Simulation summary

Crystal, Space group, System, Method, Remark, Result
Ni2AgCuAl6, P3m1, "neutral Al-on-Ni antisite (site 1 of 2), 40-atom cell", SOGGA, -, density of states within about 0.4 eV of the Fermi energy 0.250 states/eV per atom
ScNi2Ge3, "Fmmm, no. 69", "nickel-site cobalt (CoNi) (5-fold site), substituted fraction x = 1/8", r²SCAN, -, density of states within about 0.4 eV of the Fermi energy 0.510 states/eV per atom
Ir3Ga2Al, "P4/mmm, no. 123", "gallium-site tin (SnGa), substituted fraction x = 1/8", AM05, "doubtful: the average over energy may be far from the value at the Fermi level itself, and can even change the other way", density of states within about 0.4 eV of the Fermi energy 0.278 states/eV per atom
Sc8RuCu2, "P-1, no. 2", "neutral scandium vacancy (VSc) (next to 1 Cu and 1 Ru), 33-atom simulation cell", PBEsol, doubtful: a label or description may not fit the structure that was computed, density of states within about 0.4 eV of the Fermi energy 0.938 states/eV per atom
α-Co2Si, -, "cobalt-site tin (SnCo) (site 1 of 2), substituted fraction x = 1/16", HISS, -, density of states within about 0.4 eV of the Fermi energy 0.200 states/eV per atom; spin polarization near EF 8.55 %; net magnetic moment of the simulation cell (spin only) 15.34 μ_B; highest spin magnetic moment among all atomic sites 1.568 μ_B
Pt5SSe8Te, "P3m1, no. 156", "neutral platinum vacancy (VPt) (site 2 of 5), 45-atom simulation cell", optB88-vdW, -, density of states within about 0.4 eV of the Fermi energy 0.312 states/eV per atom
ZrCuGe, "Pnma, no. 62", -, r2SCAN+SOC, -, density of states within about 0.4 eV of the Fermi energy 0.406 states/eV per atom
TaRu2Rh, "P4/mmm, no. 123", -, HSE06, -, density of states within about 0.4 eV of the Fermi energy 0.744 states/eV per atom
Ti2SiN, "P6_3/mmc, no. 194", -, r²SCAN, -, density of states within about 0.4 eV of the Fermi energy 0.402 states/eV per atom
ScTiSnN, P63mc, "neutral Ti-on-Sn antisite, 32-atom cell", PBEsol, -, density of states within about 0.4 eV of the Fermi energy 0.575 states/eV per atom
Pt2Cu, "P-1, no. 2", -, HSE06, -, density of states within about 0.4 eV of the Fermi energy 0.552 states/eV per atom
MgMoFe4, "F-43m, no. 216", -, r²SCAN, doubtful, density of states within about 0.4 eV of the Fermi energy 0.652 states/eV per atom; spin polarization near EF 21.04 %; highest spin magnetic moment among all atomic sites 2.497 μ_B